Calculated properties

With rev-vdW-DF2, we obtain for ordered Cd0.8Hg0.2Te (space group I-4m2) a hole conductivity effective mass (directional harmonic mean) of 0.080 m0.
Calculations on BaCaSnP2 (space group Cmc21) with r²SCAN (remark: doubtful) yield a hole conductivity effective mass (directional harmonic mean) of 0.362 m0.
Calculations on ordered Ag2Sn0.5Si0.5STe2 (space group Cm) with r²SCAN (remark: doubtful: the gap is so narrow that the bands may be inverted) yield a hole conductivity effective mass (directional harmonic mean) of 0.871 m0.
With r²SCAN, we obtain for Cd3Pb5Sn2Se4Te6 (space group C2) (remark: doubtful: the gap is so narrow that the bands may be inverted) a hole conductivity effective mass (directional harmonic mean) of 0.123 m0.
Calculations on Sb3AsSe8 (space group Cm) with rev-vdW-DF2 yield a hole conductivity effective mass (directional harmonic mean) of 0.195 m0 and a ΔH_mix relative to AsSe2 (C2/m) and SbSe2 (C2/m) of 6.652 meV/atom.
With PBEsol, we obtain for Ba2PbSr3B2N6 (space group I4mm) (remark: doubtful) a hole conductivity effective mass (directional harmonic mean) of 0.656 m0.
With rSCAN, we obtain for AgInBaSSe2 (space group Cmcm) a hole conductivity effective mass (directional harmonic mean) of 0.876 m0.
Calculations on ordered Al2Te1.5S1.5 (space group Cm) with r²SCAN (remark: doubtful) yield a hole conductivity effective mass (directional harmonic mean) of 1.390 m0.
With TPSS, we obtain for KS (space group P-62m) a hole conductivity effective mass (directional harmonic mean) of 1.965 m0.
With PBEsol, we obtain for Be3Ba3As2PH3 (space group R3) (remark: doubtful: two programs disagree under PBEsol) a hole conductivity effective mass (directional harmonic mean) of 2.286 m0.
Calculations on a sheet of ZrSn2PtSe8 (space group C2) (1 layer) with rVV10 yield a hole conductivity effective mass (directional harmonic mean) of 0.338 m0.
Calculations on CdHgZn2Te4 (space group Cm) with PBEsol+D3(BJ) yield a hole conductivity effective mass (directional harmonic mean) of 0.144 m0.
With LDA, we obtain for TaZrAlO6 (space group P42nm) a hole conductivity effective mass (directional harmonic mean) of 1.870 m0.
With r²SCAN, we obtain for NbBiO4 (space group I41/a) a hole conductivity effective mass (directional harmonic mean) of 1.263 m0.
Calculations on ordered Cd0.6Zn0.4Se0.6S0.4 (space group Cm) with PBEsol yield a hole conductivity effective mass (directional harmonic mean) of 0.245 m0.
Calculations on CaLaCuTe3 (space group P21/m) with LDA (remark: doubtful) yield a hole conductivity effective mass (directional harmonic mean) of 0.551 m0.
With r²SCAN, we obtain for MoSeTe (space group Pnnm) a hole conductivity effective mass (directional harmonic mean) of 1.250 m0.
With LDA, we obtain for SnAgYTe3 (space group P21/m) a hole conductivity effective mass (directional harmonic mean) of 0.381 m0.
Calculations on HgZn2S2Se (space group P3m1) with r²SCAN yield a hole conductivity effective mass (directional harmonic mean) of 0.287 m0.
With PBEsol, we obtain for MgBaS2 (space group Pnma) a hole conductivity effective mass (directional harmonic mean) of 0.665 m0, a VRH shear modulus G of 19.52 GPa, an E_Hill of 48.73 GPa, a VRH Poisson's ratio of 0.248 and a polycrystalline longitudinal sound velocity of 3.970 km/s.
With TM, we obtain for CoPSe (space group Pca21) (remark: doubtful) a hole conductivity effective mass (directional harmonic mean) of 0.422 m0.
Calculations on SnHf2S4Se2 (space group Cm) with r2SCAN+D3(BJ) yield a hole conductivity effective mass (directional harmonic mean) of 0.966 m0.
Calculations on CaCu3Si3GeO12 (space group R-3) with PBEsol (remark: doubtful) yield a hole conductivity effective mass (directional harmonic mean) of 7.122 m0.
Calculations on Na2MgZrSe4 (space group P2/m) with HSE06 yield a hole conductivity effective mass (directional harmonic mean) of 0.460 m0.
With LDA, we obtain for ordered MoS1.5Te0.5 (space group P2/m) a hole conductivity effective mass (directional harmonic mean) of 1.023 m0.
With LDA, we obtain for ordered AlP0.4Sb0.6 (space group Imm2) a hole conductivity effective mass (directional harmonic mean) of 0.317 m0.
Calculations on AlSc3Se4Te2 (space group C2) with r²SCAN yield a hole conductivity effective mass (directional harmonic mean) of 0.293 m0, a VRH shear modulus G of 28.47 GPa, an E_Hill of 71.27 GPa, a Γ-point frequency of the computational cell's topmost phonon branch of 300.7 cm-1, a ΔH_mix relative to Sc2Se2Te (Immm) and Al2Se2Te (Immm) of 22.15 meV/atom and a VRH Poisson's ratio of 0.252.
Calculations on PbGe2Si5 (space group Fmm2) with mBJ yield a hole conductivity effective mass (directional harmonic mean) of 0.187 m0 and a median ħω of optical transitions of 3.802 eV.
With N12, we obtain for RhIrSr6C6P4N2 (space group Pm) (remark: doubtful: the gap is so narrow that the bands may be inverted) a hole conductivity effective mass (directional harmonic mean) of 1.298 m0.
Calculations on Sn2RbKS3 (space group R-3m) with LDA (remark: doubtful) yield a hole conductivity effective mass (directional harmonic mean) of 0.268 m0.
Calculations on a sheet of AgHS (space group Aem2) (1 layer) with rev-vdW-DF2 yield a hole conductivity effective mass (directional harmonic mean) of 0.441 m0.
With HSE06, we obtain for Sn2SiS4 (space group Cm) (remark: doubtful: the cells may differ in a second way, such as a distortion that only some of them made, so their differences needn't come from the stated change) a hole conductivity effective mass (directional harmonic mean) of 0.689 m0.